rev-vdW-DF2 run on Si(100)-(2×1), with one H on each dimer atom, band of the Si-H stretch of SiH bonded to three Si (one mode per cell) at the reacting site after the step Si-H* + HfBr4 → Si-HfBr3* + HBr, 1.2 nm² cell (remark: not checked against measurements; the product may have lower forms) finished: infrared band strength per cell for out-of-plane polarisation = 6.7 km/mol
rev-vdW-DF2 run on amorphous SiO₂ with a surface OH density of 4.1 nm⁻², band of the rock of CH2 bonded to C and N (mixed with the rock of CH3 bonded to C; 2 modes per cell) at the reacting site after the step O-H* + O-Hf(NEtMe)3* → (O)2Hf(NEtMe)2* + HNEtMe (earlier: Hf(NEtMe)4 binds at O-H and loses NEtMe as HNEtMe), slab model with a cell area of 1.5 nm² (remark: not checked against measurements; one small patch, and a learned potential made the glass; the product may have lower forms) finished: infrared band strength per cell for out-of-plane polarisation = 2.0 km/mol
rev-vdW-DF2 run on hydroxylated monoclinic HfO2(-111), with 2.3 terminal OH and 2.3 bridging OH per nm², band of the symmetric Si-C stretch of CH3 bonded to Si (one mode per cell) at the reacting site after the step O-H* + SiMe3Cl → O-SiMe3* + HCl, 1.3 nm² cell (remark: not checked against measurements; the product may have lower forms) finished: infrared band strength per cell for out-of-plane polarisation = 0.3 km/mol
PBEsol run on chlorinated α-Al2O3(0001), with 5.1 terminal Cl and 5.1 bridging OH per nm², band of the O-H stretch of OH bonded to three Al (7 modes per cell), slab model with a cell area of 1.4 nm² (remark: not checked against measurements; rough, from few k-points) finished: IR band intensity per simulation cell (sum over both field directions parallel to the surface) = 1300 km/mol